DFT results

rev-vdW-DF2 predicts that the bond scission of adsorbed CH2CNHCH2 that gives CH2CNHCH* and H* on ruthenium (0001) has a C-H distance in the transition state (breaking bond) of 1.54 Å, a magnitude of the transition state's imaginary frequency (rigid slab) of 821 cm-1, a net Bader charge on the adsorbate in the transition state of -0.60 e and a zero-point correction to the forward barrier of -0.17 eV.
rev-vdW-DF2 gives the bond scission of adsorbed CH2CHCH2O that gives CH2CHCHO* and H* on rhodium (111) a C-H distance in the transition state (breaking bond) of 1.53 Å, a magnitude of the transition state's imaginary frequency (rigid slab) of 724 cm-1, a net Bader charge on the adsorbate in the transition state of -0.36 e and a zero-point correction to the forward barrier of -0.17 eV.
rev-vdW-DF2 predicts that the Langmuir–Hinshelwood step cyclo[CH(O)CH2CHCHCHCH](a) + O(a) → cyclo[CCH2CH(O)CHCHCH](a) + OH(a) over Mo(110) has a C-H distance in the transition state (breaking bond) of 1.60 Å, a H-O distance in the transition state (forming bond) of 1.23 Å, a magnitude of the transition state's imaginary frequency (rigid slab) of 1477 cm-1, a net Bader charge on the adsorbate in the transition state of -2.49 e and a zero-point correction to the forward barrier of -0.13 eV.
rev-vdW-DF2 predicts that the reaction Ir(CH2CHCHCH2)(Cp)* + O* → Ir(CH2CHCCH2)(Cp)* + OH* on Ir(211) (remark: the barrier may be far too high, as the path may not begin at the reactant's lowest pose) has a C-H distance in the transition state (breaking bond) of 1.43 Å, a H-O distance in the transition state (forming bond) of 1.20 Å, a magnitude of the transition state's imaginary frequency (rigid slab) of 1487 cm-1, a net Bader charge on the adsorbate in the transition state of -0.40 e and a zero-point correction to the forward barrier of -0.11 eV.